Calculated properties

compound  case  method  remark  harmonic frequency of the defect's highest localized mode with the host clamped [cm^-1]  net charge on that Cl (Bader partitioning) [e]
Cl on O's site in amorphous Ga-Zn oxide (Ga:Zn = 1:2)  charge -1, as a chloride ion, with two electrons trapped near it, with Cl bonded to Zn at 2.24 Å, Zn at 2.73 Å, Zn at 2.83 Å  r²SCAN  a learned potential made the glass; the ion has left its site, so it's more like an interstitial near a neutral vacancy  274  -0.64